{"formula": "Fe2Ni9Si", "sg": "P4/mmm, #123", "xc": "PBEsol+DMFT", "largest lasting moment of a d shell in the paramagnet [μB]": 2.528, "largest instantaneous moment of a d shell [μB]": 2.751}
{"formula": "Ta5WCo4", "sg": "P4/mmm, #123", "xc": "PBEsol+DMFT", "largest lasting moment of a d shell in the paramagnet [μB]": 0.459, "largest instantaneous moment of a d shell [μB]": 1.514, "mass enhancement of the quasiparticles": 1.461}